formula	space group	method	result
Au2Al3Bi	R-3m	r²SCAN	mass per unit volume 8.95 g/cm3; crystal binding energy relative to isolated atoms 3.67 eV per atom; DOS at E$_{F}$ 0.312 per eV per atom
tetragonal NiRh$_{2}$Ti	#131	r²SCAN	K$_{0}$ 239 GPa
tetragonal Ag$_{8}$B$_{8}$EuHg$_{15}$Se$_{32}$	#81	r²SCAN+rVV10	maximum atomic magnetic moment μ$_{max}$ 6.76 Bohr magnetons; magnetization 0.00 T; modulus of the electron spin polarization P(E$_{F}$) 0.00 %; E(lowest non-FM order) − E(FM) -5 meV per magnetic atom
trigonal B$_{6}$Hf$_{4}$In$_{2}$N$_{2}$PbTi$_{3}$	#156	r²SCAN	mass per unit volume 9.72 g/cm3; signed distance to the hull of all other phases (positive above) 55 meV per atom; crystal binding energy relative to isolated atoms 6.22 eV per atom; DOS at E$_{F}$ 0.23 per eV per atom
pyrochlore O$_{7}$Ti$_{2}$Y$_{2}$(110)	-	r²SCAN	specific surface energy 1.30 J/m²
tetragonal Hf$_{2}$Ru$_{4}$SiSn	#123	r²SCAN	mass per unit volume 12.18 g/cm3; signed distance to the hull of all other phases (positive above) 24 meV per atom; crystal binding energy relative to isolated atoms 6.47 eV per atom
monoclinic RhSn$_{4}$Y$_{4}$	#12	r²SCAN	K$_{0}$ 79 GPa
trigonal N$_{5}$Tl$_{2}$Zr$_{6}$	#164	r²SCAN	formation energy per atom -1.40 eV per atom
rhombohedral CdF$_{2}$H$_{3}$N	#160	r²SCAN	formation energy per atom -1.24 eV per atom
cubic Co$_{16}$Fe$_{7}$LiPSn$_{7}$	#216	r²SCAN	maximum atomic magnetic moment μ$_{max}$ 3.16 Bohr magnetons; magnetization 1.19 T; modulus of the electron spin polarization P(E$_{F}$) 100 %; E(lowest non-FM order) − E(FM) 127 meV per magnetic atom
monoclinic AlCu$_{4}$Ga$_{3}$Te$_{8}$	#5	r²SCAN+rVV10	mass per unit volume 5.82 g/cm3; signed distance to the hull of all other phases (positive above) 0 meV per atom; crystal binding energy relative to isolated atoms 3.43 eV per atom
rhombohedral Al$_{3}$CrZr$_{2}$(02$\bar{2}$1)	#166	r²SCAN	work function 3.81 eV